1. Cs4NaLi3Se4 in I-42m: DFT-LDA volume 27.8 Å3/atom
2. TaZrVN3 in P-6: DFT (PBEsol) volume 10.8 Å3/atom
3. ordered Sn1.5Ge1.5C2 in R3m: DFT (r2SCAN) volume 17.2 Å3/atom
4. GeTeSe in P3m1: DFT-LDA volume 23.4 Å3/atom
5. Ta2Pd3RhAl2 in I4mm: PET-OMAD-S (machine-learned potential) volume 14.7 Å3/atom
6. La6As2Se3S in C2: DFT (PBEsol) volume 27.2 Å3/atom
7. Zn2GeSiSb4 in I-42m: PET-OMat-S (machine-learned potential) volume 29.0 Å3/atom
8. MgFeNi2C in P4/mmm: DFT-LDA volume 10.3 Å3/atom
9. Ti3Pd5 in P4/mmm, +0.8% biaxial strain in the (110) plane: hybrid DFT (HSE06) volume 15.4 Å3/atom
10. Ti5MoAu2 in P-4m2: r2SCAN+D3(BJ)-ATM volume 16.1 Å3/atom
11. Cd2Ge2BiAs3 in C2: PET-MAD-S 1.6 (machine-learned potential) volume 27.3 Å3/atom
12. Co2AlSi2 in P-3m1, -0.75% (10-10) biaxial strain: PET-OMat-S (machine-learned potential) volume 12.3 Å3/atom